- non-crystalline HfO2 with 6.7 surface OH groups per square nanometer, MoCl5 adsorbed on a full inhibitor layer of acetylacetone (enol) (bound by Hacac + OH* → C5H7O2* + H2O; 3.3 per nm²), A = 1.19 nm² per cell: transition-state theory on optB88-vdW//r2SCAN+rVV10 (remark: not checked against measurements; an electron may have moved between the precursor and the surface; one patch of a glass that a learned potential made; the adsorbed precursor is ionized, so this holds only at about one per cell; with estimated vibrations) activation energy of non-dissociative desorption at 400 °C (Arrhenius) 0.96 eV, log10 of the first-order rate constant for molecular desorption in s⁻¹ at 250 °C 7.0, log10 of the first-order rate constant for molecular desorption in s⁻¹ at 400 °C 9.2, log10 of the first-order rate constant for molecular desorption in s⁻¹ at 550 °C 10.4